Calculated properties

| crystal | case | functional | remark | Arrhenius activation energy of desorption of the gaseous product (400 °C) [eV] | log10 of the rate constant of desorption of the gaseous product in s⁻¹ (400 °C) |
|---|---|---|---|---|---|
| a-SiO<sub>2</sub> (4.1 OH/nm²) | reaction [C4H7O2]* + MoCl5 → Cl* + [C4H7O2]MoCl4 at a full inhibitor layer of butanoic acid (bound by nPrCOOH + OH* → C4H7O2* + H2O; 3.4 per nm²), 10 Pa gas pressure, 1.45 nm² cell | transition-state theory on optB88-vdW//r2SCAN+rVV10 | not checked against measurements; one patch of a glass that a learned potential made; the separated products may be too high; the slab has a lower form; with estimated vibrations | 1.43 | 8.6 |